compound	method	remark	result
splitting of CH₃OH* into CH₃* and OH* on the NiSi₂(111) surface with silicon as the outermost layer	harmonic transition-state theory on rev-vdW-DF2	this method missed its lab check on barriers	log10 of the forward rate constant in s⁻¹ at 200 °C 5.7; log10 of the forward rate constant in s⁻¹ at 300 °C 7.2; log10 of the forward rate constant in s⁻¹ at 400 °C 8.2; log10 of the reverse reaction rate per site in s⁻¹ at unit coverages and 300 °C -11.9; common logarithm of the reaction probability per molecule striking the surface from the gas at 300 °C -5.1
gas-phase reaction Ga(NMe2)2 → Ga(NMe2) + NMe2	PBE0-D3(BJ)	-	Ga-N internuclear distance to the outgoing ligand in the undissociated reactant 1.852 Å; Σ(Wiberg-Mayer bond orders) to the leaving ligand 1.00; inverse compliance constant of the breaking bond 195 N/m; net Bader charge on the leaving group in the reactant -0.51 e; electronic dissociation energy with fragments kept at their geometries in the reactant 116 kJ mol⁻¹